First-principles data

Within r²SCAN, BaBi2ZrO6 (R-3) is found to have a static dielectric constant of 56.8.
Within r2SCAN+D3(BJ), KS (P63/mmc) is found to have a static dielectric constant of 6.0.
Experimentally, unstrained ZnS (β, F-43m) has a static permittivity of 8.6 (300 K). Within PBEsol, 4H-ZnS (-1% uniaxial strain along [11-20]) is found to have a static dielectric constant of 8.9.
Within PBEsol, Cu2AlInW4O16 (C2) (remark: doubtful) is found to have a static dielectric constant of 20.2.